Crystal & Space group & Case & Functional & Result \\
\hline
TaB2 & P6/mmm & added In atom, having taken the site of one B, which it pushed off & r2SCAN & magnetic moment of In 0 μB; relaxation volume 31.2 Å³; shortest In-B distance 2.10 Å; shortest In-Ta distance 2.65 Å \\
RuSi & Pm-3m & added In atom, having taken the site of one Si, which it pushed off & r2SCAN & magnetic moment of In 0 μB; relaxation volume 31.9 Å³; shortest In-Ru distance 2.65 Å; shortest In-Si distance 2.75 Å \\